DFT results

## Mg3HgZn4Te8 (P3m1)
PBE0-1/3 results
computed min. direct gap: 2.643 eV

## anduoite (RuAs2), +3% axial strain along [001] at fixed cross-section
HSE06 hybrid DFT results
computed min. direct gap: 1.452 eV